- lanthanum hydride La₄H₇ (#215): r²SCAN density 5.15 g/cm^3, energy relative to competing phases 22 meV/atom, cohesive energy E_c 3.60 eV/atom, electronic density of states at the Fermi level N(E_F) 0.38 per eV per atom
- tungsten molybdenum nitride W₂MoN₆ (#155): HSE06 calculated band gap E_g 1.41 eV
- VCr2CAs (Cmcm): r²SCAN volume per atom 12.2 A^3/atom
- NbSeO₄ (#2): r2SCAN+rVV10 net spin moment 0.00 μB/atom
- zirconium carbide Zr₃C (#8), spin-unpolarized: r²SCAN density 6.32 g/cm^3, cohesive energy E_c 6.71 eV/atom, electronic density of states at the Fermi level N(E_F) 0.478 per eV per atom
- yttrium indium nitride Y₃InN₄ (#166): r²SCAN bulk modulus 172 GPa
- Ba₂(SO₅)(SO₃) (#6): r²SCAN density 4.02 g/cm^3, energy relative to competing phases 478 meV/atom, cohesive energy E_c 4.67 eV/atom [observed: BaSO4 (Pnma): cohesive energy = 2929 kJ/mol (298 K, enthalpy of atomisation at 298.15 K); BaSO4 (orthorhombic, Pnma): density = 4.5 g/cm³ (298 K)]
- K2CoO3 (Cmcm): r²SCAN volume per atom 17.9 A^3/atom
- bismuth iron molybdenum oxide Bi₂FeMoO₇ (#9): HSE06 calculated band gap E_g 1.36 eV
- MgB4O6F2 (P41212): r2SCAN+rVV10 bulk modulus 101 GPa
- Fe5Rh8Si3 (Pm-3m): r²SCAN (remark: the magnetic order is undecided) net spin moment 1.33 μB/atom
- mercury nickel oxide HgNi₃O₄ (#164), start: HSE06: spin-polarised G0W0@HSE06 separation between the conduction band edge and the lowest unoccupied d level in G₀W₀ starting from HSE06 3.66 eV
- ruthenium telluride Ru₃Te₅ (#15): r2SCAN+rVV10 net spin moment 0.00 μB/atom
- copper magnesium vanadium oxide CuMgV₂O₆ (#20): r2SCAN+U (remark: the magnetic order is undecided) net spin moment 0.10 μB/atom
- Mn2Ga3Si2 (I4/mmm): r²SCAN formation energy from the elements 0.01 eV/atom
- indium aluminum arsenide InAl₂As₃ (#44): HSE06 calculated lowest direct bandgap 1.89 eV
- Mg2VO3 (P-3m1): r2SCAN+U density 4.28 g/cm^3, energy relative to competing phases -1 meV/atom
- Cr₂AuC MAX phase: r²SCAN maximum on-site magnetic moment 2.10 Bohr magnetons, volume magnetization μ_0M 0.00 T, spin polarization ratio at the Fermi energy (absolute value) 0.00 %, energy of the lowest non-ferromagnetic order relative to the ferromagnetic state -211.3 meV per magnetic atom
- Ag2HfTiO5 (P-1): r²SCAN formation energy from the elements -2.35 eV/atom
- HfTiMnNiSi₂ (#11): r2SCAN+rVV10 volume per atom 14.2 A^3/atom
- CoPd₄Ga₃ intermetallic (#55): r²SCAN formation energy from the elements -0.48 eV/atom
- Zn₂GaO₃(NO₃) (#189): r2SCAN+rVV10 density 3.43 g/cm^3, energy relative to competing phases 353 meV/atom, cohesive energy E_c 3.82 eV/atom
- Mg₁₀Mn₉FeGe₁₀O₄₀ (#166): r2SCAN+U (remark: the magnetic order is undecided) maximum on-site magnetic moment 4.20 Bohr magnetons, volume magnetization μ_0M 0.00 T
- scandium magnesium silicide Sc₅MgSi (#10): r²SCAN density 2.88 g/cm^3, energy relative to competing phases 43 meV/atom, cohesive energy E_c 4.07 eV/atom, electronic density of states at the Fermi level N(E_F) 0.65 per eV per atom